Calculated properties

When rhombohedral Ta2V3Ge in R-3m is calculated with PBEsol, the volume is 14.6 Å³/atom. When rhombohedral KAuBr2 in R-3m is calculated with r2SCAN, the volume is 44.3 Å³/atom. We ran SG4 on WPtCd in P4/nmm (-3% biaxial strain in the (001) plane) and found that its volume is 16.0 Å³/atom. When tetragonal Zr6WPt in I4/mmm is calculated with r2SCAN, the volume is 20.7 Å³/atom.